Q: What does r²SCAN+rVV10 give for the reaction O-[C4H12NSi]* + MoO2Br2 → O-MoOBr2(O[C4H12NSi])* at a full inhibitor layer of bis(dimethylamino)dimethylsilane (bound by SiMe2(NMe2)2 + H* → SiC4H12N* + C2H7N; 2.1 per nm²) on amorphous SiO2 surface with an OH density of 4.1 nm⁻² (1.45 nm² of surface per supercell) (remark: one patch of a glass that a learned potential made; the slab has a lower form)?
A: The smaller reactive Si-O separation at the transition state is 1.72 Å, the reacting Si-O distance at the transition state (longer of two) is 1.78 Å and the reacting Mo-O distance at the transition state is 3.15 Å.

Q: What does r²SCAN+rVV10 give for the reaction O-[C3H9Si]* + MoO2Cl2 → O-MoOCl2(O[C3H9Si])* at a full inhibitor layer of (dimethylamino)trimethylsilane (bound by SiMe3(NMe2) + H* → SiC3H9* + C2H7N; 2.5 per nm²), less one molecule per cell, on amorphous Si2N2O surface terminated with 1.7 NH2, 3.4 OH and 3.4 NH groups per nm² (1.18 nm² of surface per supercell) (remark: an unconfirmed saddle; one patch of a glass that a learned potential made; the slab has a lower form)?
A: The smaller reactive Si-O separation at the transition state is 1.86 Å, the reacting Si-O distance at the transition state (longer of two) is 2.22 Å and the reacting Mo-O distance at the transition state is 2.18 Å.

Q: What does r²SCAN+rVV10 give for the reaction O-[C4H12NSi]* + MoO2Cl2 → O-MoOCl2(O[C4H12NSi])* at a full inhibitor layer of (dimethylamino)trimethylsilane (bound by SiMe3(NMe2) → SiC4H12N* + CH3*; 0.9 per nm²) on bare amorphous Al2O3 (1.11 nm² cell) (remark: an unconfirmed saddle; one patch of a glass that a learned potential made)?
A: The smaller reactive Si-O separation at the transition state is 1.87 Å, the reacting Si-O distance at the transition state (longer of two) is 1.96 Å and the reacting Mo-O distance at the transition state is 2.30 Å.